DFT results

| compound | symmetry | case | functional | remark | volume [Å³ per atom] |
|---|---|---|---|---|---|
| CrNbN2 | P-6m2 | - | MACE-MPA-0 (machine-learned potential) | not the ground state | 9.8 |
| Pb2ZrSnO6 | Amm2, no. 38 | 6 GPa | PET-OMat-S (machine-learned potential) | - | 14.0 |